First-principles data

Ge1 O6 Sc2 Zn1 (P-6m2) by MACE-MPA-0 (machine-learned potential) => shear modulus (Hill average) 42.05 GPa, Young's modulus (Hill average) 114.2 GPa, elastic constant C11 209.8 GPa, elastic constant C12 145.5 GPa, elastic constant C13 105.7 GPa, elastic constant C33 135.8 GPa
LaAs (P63/mmc), started as wurtzite by DFT-PBE => shear modulus (Hill average) 11.97 GPa, Young's modulus (Hill average) 33.26 GPa, energy relative to the rocksalt structure 228.6 meV/atom
C3 N3 Ta4 Ti2 (P-62m) by SevenNet-l3i5 (machine-learned potential) => shear modulus (Hill average) 138.8 GPa, Young's modulus (Hill average) 358.4 GPa, elastic constant C11 472.0 GPa, elastic constant C12 203.8 GPa, elastic constant C13 143.5 GPa, elastic constant C33 662.6 GPa
double perovskite Sr2CuTeO6 by SevenNet-0 (machine-learned potential) => shear modulus (Hill average) 28.18 GPa, Young's modulus (Hill average) 77.81 GPa, elastic constant C11 191.5 GPa, elastic constant C12 76.46 GPa, elastic constant C13 83.56 GPa, elastic constant C33 125.4 GPa
Pb1 S1 Se1 Sn1 (R3m) by PET-OMAD-S (machine-learned potential) => shear modulus (Hill average) 24.40 GPa, Young's modulus (Hill average) 63.31 GPa, highest zone-centre vibration of the computed cell 182.0 cm⁻¹, energy relative to the P2/m order -9.397 meV/atom
CuAu-ordered GaAlN2 by DFT-PBE => shear modulus (Hill average) 110.8 GPa, Young's modulus (Hill average) 276.5 GPa, elastic constant C11 366.9 GPa, elastic constant C12 43.21 GPa, elastic constant C13 139.7 GPa
Mo2Cu (P-3m1) by EAM (force field) => shear modulus (Hill average) 36.70 GPa, Young's modulus (Hill average) 99.56 GPa, elastic constant C11 157.5 GPa, elastic constant C12 102.7 GPa, elastic constant C13 77.22 GPa, elastic constant C33 211.8 GPa
MnCo4 (R-3m) by MACE-MPA-0 (machine-learned potential) => shear modulus (Hill average) 86.68 GPa, Young's modulus (Hill average) 220.0 GPa, elastic constant C11 306.1 GPa, elastic constant C12 103.9 GPa, elastic constant C13 71.63 GPa, elastic constant C33 322.2 GPa
Ge1 N2 Zn1 (R3m) by DFT-PBE => shear modulus (Hill average) 74.24 GPa, Young's modulus (Hill average) 190.2 GPa, elastic constant C11 260.6 GPa, elastic constant C12 106.8 GPa, elastic constant C13 69.45 GPa, elastic constant C33 289.8 GPa
KBa4Sb3O (I4/mcm) by r2SCAN+D3(BJ)-ATM => shear modulus (Hill average) 19.05 GPa, Young's modulus (Hill average) 46.88 GPa, elastic constant C11 56.06 GPa, elastic constant C12 12.36 GPa, elastic constant C13 17.96 GPa
rock salt TiC (Fm-3m) by DFT-PBEsol (remark: doubtful) => shear modulus (Hill average) 190.9 GPa, Poisson's ratio (Hill average) 0.211, longitudinal speed of sound in a polycrystal 10.19 km/s, transverse speed of sound in a polycrystal 6.166 km/s, elastic Debye temperature 944.8 K [observed: shear modulus = 192.9 GPa (isotropic average), Poisson's ratio = 0.191, longitudinal speed of sound = 10.09 km/s (ceramic, 96% dense, pulse-echo ultrasonic), transverse speed of sound = 6.1 km/s (ceramic, 96% dense, pulse-echo ultrasonic), Debye temperature = 940 K (from elastic constants)]
Si5 Sn1 (P3m1), lattice fixed to that of GeSi5 by PET-MAD-S 1.6 (machine-learned potential) => shear modulus (Hill average) 44.73 GPa, Young's modulus (Hill average) 118.0 GPa, elastic constant C11 172.5 GPa, elastic constant C12 78.32 GPa, elastic constant C13 69.25 GPa, elastic constant C33 202.2 GPa
O4 S1 Zn1 (F-43m) by MACE-MPA-0+D3(BJ) (machine-learned potential) => shear modulus (Hill average) 9.34 GPa, Young's modulus (Hill average) 26.76 GPa, elastic constant C11 73.56 GPa, elastic constant C12 63.35 GPa, elastic constant C44 13.97 GPa, Poisson's ratio (Hill average) 0.433
TiMo3N4 (P-6m2) by MACE-MPA-0 (machine-learned potential) => shear modulus (Hill average) 177.7 GPa, Young's modulus (Hill average) 458.6 GPa, elastic constant C11 595.3 GPa, elastic constant C12 241.4 GPa, elastic constant C13 220.0 GPa, elastic constant C33 742.7 GPa
Ba2 O6 Os1 Ta1 (P4/mmm) by MACE-MPA-0 (machine-learned potential) => shear modulus (Hill average) 67.06 GPa, Young's modulus (Hill average) 177.5 GPa, elastic constant C11 248.6 GPa, elastic constant C12 131.2 GPa, elastic constant C13 123.3 GPa, elastic constant C33 256.3 GPa
Ge3 O8 Zr1 (Cmmm) by MACE-MPA-0 (machine-learned potential) => shear modulus (Hill average) 104.0 GPa, Young's modulus (Hill average) 262.5 GPa, Poisson's ratio (Hill average) 0.262, longitudinal speed of sound in a polycrystal 7.518 km/s, transverse speed of sound in a polycrystal 4.268 km/s, elastic Debye temperature 643.2 K